Calculated properties

When Cu2 Mg1 Pd3 (space group P-3m1, trigonal) (+4.5% biaxial strain in the (10-10) plane) is calculated with DFT-r2SCAN, the mean atomic volume is 14.6 Å^3/atom.
When W8Pt (space group I4/mmm) (at 16 GPa) is calculated with DFT-r2SCAN, the mean atomic volume is 15.3 Å^3/atom.
When TaRh2Al (space group P4/mmm) (-2% uniaxial strain along [110]) is calculated with rev-vdW-DF2, the density of states within about 0.2 eV of the Fermi energy is 0.503 states/eV per atom, the average v_F is 5.965 10⁵ m/s, the E_strain is 4.203 meV atom⁻¹ and the longitudinal stress in uniaxial tension (+) or compression (−) is -4.562 GPa.
We ran DFT-r2SCAN on S2 Sc6 Zn1 (space group P-6, hexagonal) and found that its calculated energy band gap is 0.00 eV.